We ran optB88-vdW//rev-vdW-DF2 on SiH3SiH2* on Si-terminated C54-TiSi2(111) precovered by I* at 5.9 nm⁻² (surface cell area 1.36 nm²) (remark: the same calculation in rev-vdW-DF2 missed its lab check on clean surfaces; the layer rearranges into a higher form than its reference, and a lower one may exist; the layer has a lower arrangement that the search missed) and found that its formation energy referenced to gas-phase SiH4 and H2 is -0.27 eV and its adsorption energy difference from the bare surface (positive if weaker) is 0.21 eV.
When an O atom (neighbours In at 2.14 Å (which has 6 O), In at 2.15 Å (7 O), In at 2.19 Å (6 O), In at 2.26 Å (5 O)) in amorphous indium zinc oxide with an atomic In:Zn ratio of 5:1 (defect-free quenched configuration #6, spectral broadening 1 eV, measured ZnO peak used as the energy calibration standard) is calculated with r2SCAN with a full core hole (remark: not checked against measurements; a learned potential made the glass), the O K-edge absorption intensity at the top of peak 1 of 2 (as a cross section) is 1.22 Mb and the oxygen K-edge photoabsorption cross section at peak 2 of 2 is 0.95 Mb.